| crystal | system | theory | remark | barrier height measured from the adsorbed state [eV] | reverse barrier from the adsorbed products [eV] | max_(i<j) (E$_{j}$ − E$_{i}$) along the reaction path, including desorption [eV] |
|---|---|---|---|---|---|---|
| amorphous SiO2 with 4.1 F per nm² | etch step (*O)SiF3 + Cl(g) → *O• + SiClF3(g) (Cl• breaking the last Si-O back bond, from the Si side; once the site has reacted with 1 HF), at a site where one Si atom starts bonded to F at 1.56, F at 1.56, F at 1.57, O at 1.60 Å, 1.45 nm² cell | ωB97M-V//r2SCAN+rVV10 with a CCSD(T) cluster correction | this method missed its lab check on barriers; one patch of a glass that a learned potential made; one site of one small amorphous model; semilocal DFT tends to lower or remove radicals' barriers; the surface is metastable, as it has a lower form | 1.59 | 0.09 | 1.79 |